DD-RSH-CAM predicts that substitutional gadolinium on the gallium site in ordered Ga₀.₈₇₅Al₀.₁₂₅As (F4̄3m) (site 24g of an ordered alloy, 4 As neighbours, ⟨d⟩ = 2.46 Å) has a r_min(Gd–As), charge state q = 0 of 2.73 angstrom and an off-centre displacement of the Gd atom at charge 0 of 0.18 angstrom.